Within r2SCAN, γ-BiB3O6 (P21/c) is found to have a number of 6s electrons per bismuth atom in filled states of 1.8, a barycentre of the filled part of the Bi 6s band referenced to the valence band edge E_v of -8.25 eV, a number of 6p electrons per bismuth atom in filled states of 1.3, a barycentre of the filled part of the Bi 6p band referenced to the valence band edge E_v of -3.64 eV, a number of 2p electrons per boron atom in filled states of 1.1 and a barycentre of the filled part of the B 2p band referenced to the valence band edge E_v of -6.03 eV.
TlPbSnBr5 (C2/c) was studied in r2SCAN+rVV10, where its number of 6s electrons per thallium atom in filled states equals 2.0, its barycentre of the filled part of the Tl 6s band referenced to the valence band edge E_v equals -3.80 eV, its number of 6p electrons per thallium atom in filled states equals 0.8, its number of 6s electrons per lead atom in filled states equals 2.0, its barycentre of the filled part of the Pb 6s band referenced to the valence band edge E_v equals -6.92 eV and its number of 6p electrons per lead atom in filled states equals 1.4.
Within r2SCAN, K3Zn2SnF9 (P-3m1) is found to have a number of 3p electrons per potassium atom in filled states of 6.0, a barycentre of the filled part of the K 3p band referenced to the valence band edge E_v of -12.88 eV, a number of 3d electrons per zinc atom in filled states of 10, a barycentre of the filled part of the Zn 3d band referenced to the valence band edge E_v of -4.92 eV, a number of 5s electrons per tin atom in filled states of 1.8 and a barycentre of the filled part of the Sn 5s band referenced to the valence band edge E_v of -3.54 eV.
Within r2SCAN, IrAsO4 (I41md) is found to have a number of 5d electrons per iridium atom in filled states of 6.9, an iridium 5d band centre (filled states only, Fermi level at zero) of -3.16 eV, a number of 4s electrons per arsenic atom in filled states of 0.9, an arsenic 4s band centre (filled states only, Fermi level at zero) of -11.23 eV, a number of 4p electrons per arsenic atom in filled states of 1.2 and an arsenic 4p band centre (filled states only, Fermi level at zero) of -8.20 eV.
HfTiPd4 (C2/m) was studied in r2SCAN, where its number of 5d electrons per hafnium atom in filled states equals 2.9, its hafnium 5d band centre (filled states only, Fermi level at zero) equals -2.80 eV, its number of 3d electrons per titanium atom in filled states equals 2.7, its titanium 3d band centre (filled states only, Fermi level at zero) equals -1.99 eV, its number of 4d electrons per palladium atom in filled states equals 9.3 and its palladium 4d band centre (filled states only, Fermi level at zero) equals -3.23 eV.
Ca2Pt2Al3 (C2/m) was studied in r2SCAN, where its number of 5d electrons per platinum atom in filled states equals 9.2, its platinum 5d band centre (filled states only, Fermi level at zero) equals -3.93 eV, its number of 3p electrons per aluminum atom in filled states equals 2.5 and its aluminum 3p band centre (filled states only, Fermi level at zero) equals -3.15 eV.
BaCu6Ge2S8 (Pbcm) was studied in r2SCAN, where its number of 4p electrons per germanium atom in filled states equals 2.2, its number of 3p electrons per sulfur atom in filled states equals 4.8 and its barycentre of the filled part of the S 3p band referenced to the valence band edge E_v equals -4.12 eV.
Within r2SCAN+U, CrV(PO4)2F2 (P-1) is found to have a number of 3d electrons per chromium atom in filled states of 3.9, a barycentre of the filled part of the Cr 3d band referenced to the valence band edge E_v of -2.54 eV, a number of 3d electrons per vanadium atom in filled states of 2.8, a barycentre of the filled part of the V 3d band referenced to the valence band edge E_v of -5.34 eV, a number of 3p electrons per phosphorus atom in filled states of 1.0 and a barycentre of the filled part of the P 3p band referenced to the valence band edge E_v of -5.94 eV.
Within r2SCAN, Ag6Zn2In (C2/c) is found to have a number of 5p electrons per indium atom in filled states of 2.7 and an indium 5p band centre (filled states only, Fermi level at zero) of -3.41 eV.
C6H9ClN2O6P2 (P-1) was studied in r2SCAN+rVV10, where its number of 2p electrons per carbon atom in filled states equals 2.7, its barycentre of the filled part of the C 2p band referenced to the valence band edge E_v equals -5.70 eV, its number of 1s electrons per hydrogen atom in filled states equals 0.5, its barycentre of the filled part of the H 1s band referenced to the valence band edge E_v equals -7.35 eV, its number of 3p electrons per phosphorus atom in filled states equals 1.3 and its barycentre of the filled part of the P 3p band referenced to the valence band edge E_v equals -6.42 eV.
Ag2GeF8 (C2/m) was studied in r2SCAN+rVV10, where its number of 4d electrons per silver atom in filled states equals 9.3, its barycentre of the filled part of the Ag 4d band referenced to the valence band edge E_v equals -2.26 eV, its number of 4s electrons per germanium atom in filled states equals 0.5, its barycentre of the filled part of the Ge 4s band referenced to the valence band edge E_v equals -8.34 eV, its number of 4p electrons per germanium atom in filled states equals 0.7 and its barycentre of the filled part of the Ge 4p band referenced to the valence band edge E_v equals -5.42 eV.
Within r2SCAN+rVV10, Sb2TeS2 (R-3m) is found to have a number of 5s electrons per antimony atom in filled states of 1.9, a barycentre of the filled part of the Sb 5s band referenced to the valence band edge E_v of -8.45 eV, a number of 5p electrons per antimony atom in filled states of 2.5, a number of 5s electrons per tellurium atom in filled states of 1.8, a barycentre of the filled part of the Te 5s band referenced to the valence band edge E_v of -10.90 eV and a number of 5p electrons per tellurium atom in filled states of 4.4.
LaSc4 (I4/m) was studied in r2SCAN, where its number of 5d electrons per lanthanum atom in filled states equals 3.1, its lanthanum 5d band centre (filled states only, Fermi level at zero) equals -1.06 eV, its number of 4f electrons per lanthanum atom in filled states equals 0.1, its lanthanum 4f band centre (filled states only, Fermi level at zero) equals -0.38 eV, its number of 3d electrons per scandium atom in filled states equals 1.8 and its scandium 3d band centre (filled states only, Fermi level at zero) equals -0.75 eV.
Sc2Mn4Zn3C3 (C2/c) was studied in r2SCAN, where its number of 2p electrons per carbon atom in filled states equals 3.4 and its carbon 2p band centre (filled states only, Fermi level at zero) equals -4.44 eV.
Pb2Sn3Se6 (C2/m) was studied in r2SCAN+rVV10, where its number of 4p electrons per selenium atom in filled states equals 4.5 and its selenium 4p band centre (filled states only, Fermi level at zero) equals -2.92 eV.
Na2BaCd2Sn2 (R-3m) was studied in r2SCAN, where its number of 5p electrons per tin atom in filled states equals 4.1 and its tin 5p band centre (filled states only, Fermi level at zero) equals -1.76 eV.
Within r2SCAN+U, Li2MnSiO4 (Pmn21) is found to have a number of 3d electrons per manganese atom in filled states of 5.2, a barycentre of the filled part of the Mn 3d band referenced to the valence band edge E_v of -1.94 eV, a number of 3p electrons per silicon atom in filled states of 0.9, a barycentre of the filled part of the Si 3p band referenced to the valence band edge E_v of -4.75 eV, a number of 2p electrons per oxygen atom in filled states of 5.3 and a barycentre of the filled part of the O 2p band referenced to the valence band edge E_v of -3.19 eV.
HfZrBiP (P-3m1) was studied in r2SCAN, where its number of 5d electrons per hafnium atom in filled states equals 3.2, its hafnium 5d band centre (filled states only, Fermi level at zero) equals -2.83 eV, its number of 4d electrons per zirconium atom in filled states equals 3.2, its zirconium 4d band centre (filled states only, Fermi level at zero) equals -2.58 eV, its number of 6s electrons per bismuth atom in filled states equals 1.6 and its bismuth 6s band centre (filled states only, Fermi level at zero) equals -11.19 eV.
Na2CuInF8 (P-1) was studied in r2SCAN, where its number of 3d electrons per copper atom in filled states equals 8.8, its barycentre of the filled part of the Cu 3d band referenced to the valence band edge E_v equals -2.37 eV, its number of 5s electrons per indium atom in filled states equals 0.5, its barycentre of the filled part of the In 5s band referenced to the valence band edge E_v equals -3.89 eV, its number of 5p electrons per indium atom in filled states equals 0.5 and its barycentre of the filled part of the In 5p band referenced to the valence band edge E_v equals -2.46 eV.
Within r2SCAN+rVV10, RbAgPtCl6 (P312) is found to have a number of 4p electrons per rubidium atom in filled states of 6.0, a barycentre of the filled part of the Rb 4p band referenced to the valence band edge E_v of -9.71 eV, a number of 4d electrons per silver atom in filled states of 9.9, a barycentre of the filled part of the Ag 4d band referenced to the valence band edge E_v of -1.44 eV, a number of 5d electrons per platinum atom in filled states of 8.0 and a barycentre of the filled part of the Pt 5d band referenced to the valence band edge E_v of -4.19 eV.
Within r2SCAN+rVV10, Sn3Sb4 (R-3m) is found to have a number of 5s electrons per tin atom in filled states of 1.7, a tin 5s band centre (filled states only, Fermi level at zero) of -6.88 eV, a number of 5p electrons per tin atom in filled states of 2.3, a tin 5p band centre (filled states only, Fermi level at zero) of -3.55 eV, a number of 5s electrons per antimony atom in filled states of 1.7 and an antimony 5s band centre (filled states only, Fermi level at zero) of -9.45 eV.
Within r2SCAN, Sr3NiGa2 (Pnma) is found to have a number of 3d electrons per nickel atom in filled states of 9.0, a nickel 3d band centre (filled states only, Fermi level at zero) of -1.68 eV, a number of 4s electrons per gallium atom in filled states of 1.6, a gallium 4s band centre (filled states only, Fermi level at zero) of -6.01 eV, a number of 4p electrons per gallium atom in filled states of 3.0 and a gallium 4p band centre (filled states only, Fermi level at zero) of -1.42 eV.
CrFeRuGa (Imm2) was studied in r2SCAN, where its number of 4s electrons per gallium atom in filled states equals 1.2, its gallium 4s band centre (filled states only, Fermi level at zero) equals -7.49 eV, its number of 4p electrons per gallium atom in filled states equals 2.5 and its gallium 4p band centre (filled states only, Fermi level at zero) equals -3.73 eV.
Within r2SCAN, Zr4Pd2In5 (P2/m) is found to have a number of 4d electrons per zirconium atom in filled states of 3.0, a zirconium 4d band centre (filled states only, Fermi level at zero) of -1.98 eV, a number of 4d electrons per palladium atom in filled states of 9.2, a palladium 4d band centre (filled states only, Fermi level at zero) of -3.79 eV, a number of 5s electrons per indium atom in filled states of 1.1 and an indium 5s band centre (filled states only, Fermi level at zero) of -5.89 eV.
Within r2SCAN, BaLuF5 (C2/c) is found to have a number of 2p electrons per fluorine atom in filled states of 5.7 and a barycentre of the filled part of the F 2p band referenced to the valence band edge E_v of -1.78 eV.
Within r2SCAN, KHgAlF6 (P-31c) is found to have a number of 3p electrons per potassium atom in filled states of 6.0, a barycentre of the filled part of the K 3p band referenced to the valence band edge E_v of -9.58 eV, a number of 5d electrons per mercury atom in filled states of 9.9, a barycentre of the filled part of the Hg 5d band referenced to the valence band edge E_v of -3.46 eV, a number of 3p electrons per aluminum atom in filled states of 0.5 and a barycentre of the filled part of the Al 3p band referenced to the valence band edge E_v of -3.30 eV.
Within r2SCAN, Ti3S4 (P63/m) is found to have a number of 3d electrons per titanium atom in filled states of 2.9, a titanium 3d band centre (filled states only, Fermi level at zero) of -2.83 eV, a number of 3p electrons per sulfur atom in filled states of 4.6 and a sulfur 3p band centre (filled states only, Fermi level at zero) of -4.44 eV.
Within r2SCAN+rVV10, Ca4As2Te (Fd-3m) is found to have a number of 4s electrons per arsenic atom in filled states of 1.8, a barycentre of the filled part of the As 4s band referenced to the valence band edge E_v of -8.86 eV, a number of 4p electrons per arsenic atom in filled states of 5.0, a barycentre of the filled part of the As 4p band referenced to the valence band edge E_v of -0.69 eV, a number of 5s electrons per tellurium atom in filled states of 1.8 and a barycentre of the filled part of the Te 5s band referenced to the valence band edge E_v of -9.96 eV.
Co3NiAlGe3 (R3) was studied in r2SCAN, where its number of 3d electrons per cobalt atom in filled states equals 8.1, its cobalt 3d band centre (filled states only, Fermi level at zero) equals -1.73 eV, its number of 3d electrons per nickel atom in filled states equals 8.9, its nickel 3d band centre (filled states only, Fermi level at zero) equals -2.37 eV, its number of 3p electrons per aluminum atom in filled states equals 2.2 and its aluminum 3p band centre (filled states only, Fermi level at zero) equals -4.80 eV.
Within r2SCAN, Heusler Rh2MnSn (Fm-3m) is found to have a number of 5p electrons per tin atom in filled states of 2.8 and a tin 5p band centre (filled states only, Fermi level at zero) of -4.48 eV.
CdPoAt (C2/m) was studied in r2SCAN+rVV10, where its number of 4d electrons per cadmium atom in filled states equals 10, its barycentre of the filled part of the Cd 4d band referenced to the valence band edge E_v equals -8.66 eV, its number of 6p electrons per polonium atom in filled states equals 4.4, its barycentre of the filled part of the Po 6p band referenced to the valence band edge E_v equals -2.23 eV, its number of 6p electrons per astatine atom in filled states equals 5.5 and its barycentre of the filled part of the At 6p band referenced to the valence band edge E_v equals -2.26 eV.
Within r2SCAN+rVV10, AlPNCl5 (P-1) is found to have a number of 3p electrons per chlorine atom in filled states of 5.3 and a barycentre of the filled part of the Cl 3p band referenced to the valence band edge E_v of -1.99 eV.